Computed values

Q: What does r2SCAN+rVV10 give for an initially adsorbate-free β-Si3N4(0001) surface in a rearranged configuration, carrying adsorbed H at 4.0/nm² (lateral cell area of 1.50 nm²)?
A: The mean QTAIM (Bader) atomic charge in the starting surface, surface Si subsequently bonded to 1 added H is 3.05 e, the avg. Bader partial charge, surface Si carrying 1 added H, after modification is 3.09 e, the initial mean bond distance to back-bonded N neighbors, intact bonds, for surface Si that takes up 1 added H is 1.696 Å and the mean Si–N back-bond length after modification, intact back bonds of surface Si bonded to 1 added H is 1.774 Å.